clean Ru(0001), reaction Ru(EtCp)2 → C14H17Ru* + H* (by C-H scission; Ru(EtCp)2 = bis(ethylcyclopentadienyl)ruthenium) at a full inhibitor layer of 1-hexene (bound by BuCHCH2 → C6H11* + ½ H2; 4.4 per nm²), less one molecule per cell,, A = 1.57 nm² per cell / rev-vdW-DF2//r2SCAN+rVV10 (remark: not checked against measurements) / reaction energy to the adsorbed products, relative to the separated reactants: -0.65 eV
clean Cu(111), reaction Hf(MeCp)2Me2 → Hf(MeCp)Me2* + MeCp* (Hf(MeCp)2Me2 = dimethylbis(methylcyclopentadienyl)hafnium), 1.48 nm² supercell, gas pressure 10 Pa / transition-state theory on rev-vdW-DF2//r2SCAN+rVV10 (remark: this method missed its lab check on sticking probabilities; the saddle may be that of another motion; with estimated vibrations) / decadic logarithm of the rate coefficient in s⁻¹ for reaction out of the adsorbed state at 250 °C: -2.9
clean W(110), reaction [C6H5O3P]H* + HfCl4 → [C6H5O3P]HfCl3* + HCl at a full inhibitor layer of phenylphosphonic acid (bound by PhPO3H2 → PC6H6O3* + ½ H2; 2.0 per nm²), 1.48 nm² supercell, gas pressure 10 Pa / transition-state theory on r2SCAN+rVV10 (remark: not checked against measurements; with estimated vibrations) / 250 °C desorption rate constant of the gaseous product, as log10(k/s⁻¹): 12.1 / log10 of the reaction probability per impingement at T = 250 °C: 0.0
bare Mo(110), reaction [C6H5N]H* + Mo(MeCp)(CO)2(NO) → [C6H5N]Mo(CO)2(NO)* + MeCpH (Mo(MeCp)(CO)2(NO) = dicarbonyl(methylcyclopentadienyl)(nitrosyl)molybdenum) at a full inhibitor layer of aniline (bound by aniline → C6H6N* + ½ H2; 2.6 per nm²), 1.54 nm² cell, gas at 10 Pa / transition-state theory on r2SCAN+rVV10 (remark: not checked against measurements; an upper limit; from a constrained structure, not a true saddle; the true top may be higher; with estimated vibrations) / base-10 logarithm of the Arrhenius A factor for reaction from the adsorbed precursor state in s⁻¹ at 250 °C: 9.6 / decadic logarithm of the rate coefficient in s⁻¹ for reaction out of the adsorbed state at 250 °C: -16.8
unpassivated a-HfO2 slab without adsorbates, reaction [C6H6N]* + MoO2Cl2 → Cl* + [C6H6N]MoO2Cl at a full inhibitor layer of aniline (bound by aniline → C6H6N* + H*; 1.7 per nm²), A = 1.19 nm² per cell / rev-vdW-DF2//r2SCAN+rVV10 (remark: not checked against measurements; one patch of a glass that a learned potential made) / reaction energy to the adsorbed products, relative to the separated reactants: -0.84 eV / reaction energy from the separated reactants to the separated products: -0.28 eV
clean Ir(111), reaction MoF6 → MoF5* + F*, 1.02 nm² supercell, gas pressure 10 Pa / transition-state theory on optB88-vdW//r2SCAN+rVV10 (remark: r2SCAN+rVV10 missed its lab check on sticking probabilities; a higher saddle may lie on the way; the adsorbed molecule has a nearly broken bond; the saddle may be that of another motion) / kB T² d ln k/dT for the reaction from the adsorbed state at 250 °C: 0.22 eV / decadic logarithm of the rate coefficient in s⁻¹ for reaction out of the adsorbed state at 250 °C: 10.7 / log₁₀ of the forward reaction rate per surface site (s⁻¹) at 250 °C, back reaction ignored: 1.4
amorphous Al2O3 with 7.2 OH per nm², reaction O-H* + Si3H8 → O-SiH(SiH3)2* + H2, 1.11 nm² cell / HSE06-D3(BJ)//r2SCAN+rVV10 (remark: r2SCAN+rVV10 missed its lab check on barriers; a higher saddle may lie on the way; an unconfirmed saddle; one patch of a glass that a learned potential made; other bonds change too; the slab has a lower form) / transition-state energy referenced to the reactants at infinite separation: 0.23 eV
β-Si3N4(0001) with 6.0 OH and 6.0 NH per nm², carrying the product of O-H* + Ru(cymene)(chd) → O-Ru(cymene)(chd·H)*, reaction Ru(cymene)(chd·H)* + H2 → RuH(cymene)(chd·H)* + H* (with that H on an atom that held the fragment), A = 1.50 nm² per cell / optB88-vdW//r2SCAN+rVV10 (remark: not checked against measurements; a lower path may exist; the slab has a lower form) / ETS − EIS, with the adsorbed state as initial state (IS): 1.14 eV / transition-state energy referenced to the reactants at infinite separation: 1.01 eV
non-crystalline SiO2 with 4.1 surface OH groups per square nanometer, bis(hexafluoroacetylacetonato)copper adsorbed on a full inhibitor layer of (dimethylamino)trimethylsilane (bound by SiMe3(NMe2) + H* → SiC3H9* + C2H7N; 2.8 per nm²), 1.45 nm² supercell, gas pressure 10 Pa / transition-state theory on optB88-vdW//r2SCAN+rVV10 (remark: not checked against measurements; crowded by its periodic images; one patch of a glass that a learned potential made; the slab has a lower form; with estimated vibrations) / log10 θeq of the intact molecule at 250 °C, neglecting reactions: -4.4
GaN(0001), with OH on three in four of the top Ga atoms and H2O on the rest, Mo(CO)6 adsorbed, 1.05 nm² cell / HSE06-D3(BJ)//r2SCAN+rVV10 (remark: not checked against measurements; the polar slab has an unscreened field; the slab has a lower form) / molecular E_ads, negative for exothermic adsorption: -0.47 eV
bare TiN(100) surface, reaction [CH3O]* + Mo(cht)(CO)3 → [CH3O]Mo(cht)(CO)2* + CO (Mo(cht)(CO)3 = tricarbonyl(cycloheptatriene)molybdenum) at a full inhibitor layer of trimethoxy(propyl)silane (bound by Si(nPr)(OMe)3 → SiC5H13O2* + CH3O*; 1.7 per nm²), A = 1.78 nm² per cell / r2SCAN+rVV10 (remark: a spectator ligand has slipped on or left its metal; an unconfirmed saddle) / transition-state Mo–O distance (reacting atoms): 2.17 angstrom / transition-state Mo–C distance (reacting atoms): 3.49 angstrom
Si(100)-(2×1):NH2,H (one pair per dimer, NH2 confined to one side of the dimer row), reaction [C4H9S]* + HfCl4 → Cl* + [C4H9S]HfCl3 at a full inhibitor layer of butanethiol (bound by BuSH + NH2* → C4H9S* + NH3; 3.4 per nm²), less one molecule per cell,, A = 1.18 nm² per cell / r2SCAN+rVV10 (remark: not checked against measurements; an unconfirmed saddle) / transition-state energy referenced to the reactants at infinite separation: -0.09 eV / ETS − EIS, with the adsorbed state as initial state (IS): 1.38 eV
clean Cu(111) vs. SiOCH modelled as methylated a-SiO2 with 2.8 Si-CH3/nm² and 1.4 OH/nm², initial uptake of TiI4 with no inhibitor, precursor partial pressure 10 Pa / transition-state theory on r2SCAN+rVV10 (no better than guessing on published processes) (remark: this method missed its lab check on sticking probabilities; first steps on ideal surfaces, not a film's selectivity; one patch of a glass that a learned potential made; the slab may have a lower form; this approach missed its lab check on selectivity; uptake on Cu(111) may be too high) / log10 of the Cu(111)/SiOCH uptake rate ratio at 250 °C: 3.6 / log10 of the Cu(111)/SiOCH uptake rate ratio at 400 °C: 3.9 / log10 of the Cu(111)/SiOCH uptake rate ratio at 550 °C: 4.0
bare Co(0001), reaction [C2H5O]* + HfCl4 → Cl* + [C2H5O]HfCl3 at a full inhibitor layer of ethanol (bound by EtOH → C2H5O* + ½ H2; 5.4 per nm²), less one molecule per cell,, 1.47 nm² cell, gas at 10 Pa / transition-state theory on rev-vdW-DF2//r2SCAN+rVV10 (remark: not checked against measurements; from a constrained structure, not a true saddle; the reference layer relaxed to a lower form; the top may be a constrained point on the way into the layer; with estimated vibrations) / kB T² d ln k/dT for the reaction from the adsorbed state at 250 °C: 0.39 eV / decadic logarithm of the rate coefficient in s⁻¹ for reaction out of the adsorbed state at 250 °C: 8.7 / log10 of the reaction probability per impingement at T = 250 °C: -6.0
bare Pnma-NiSi(010) (b < a, c), reaction MoO2Cl2 → MoO2Cl* + Cl*, 1.13 nm² supercell, gas pressure 10 Pa / transition-state theory on r2SCAN+rVV10 (remark: this method missed its lab check on sticking probabilities; a higher saddle may lie on the way; a structure isn't fully relaxed; includes a rearrangement of the surface; its electronic state is in doubt; the adsorbed molecule has a nearly broken bond; the path was followed in a higher electronic state; the saddle may be that of another motion; the slab has a lower form) / kB T² d ln k/dT for the reaction from the adsorbed state at 250 °C: 1.68 eV / base-10 logarithm of the Arrhenius A factor for reaction from the adsorbed precursor state in s⁻¹ at 250 °C: 12.5 / decadic logarithm of the rate coefficient in s⁻¹ for reaction out of the adsorbed state at 250 °C: -3.6 / log₁₀ of the forward reaction rate per surface site (s⁻¹) at 250 °C, back reaction ignored: -3.6
hydrogen-terminated 4H-SiC(0001) surface with one H bonded to each topmost Si, reaction Si-H* + Hf(NEtMe)4 → Si-NEtMe* + HfH(NEtMe)3 (Hf(NEtMe)4 = tetrakis(ethylmethylamido)hafnium), A = 1.56 nm² per cell / HSE06-D3(BJ)//r2SCAN+rVV10 (remark: not checked against measurements; on the hexagonally stacked one of this polytype's two terraces; the gaseous product is hardly bound there) / reaction energy to the adsorbed products, relative to the separated reactants: 1.32 eV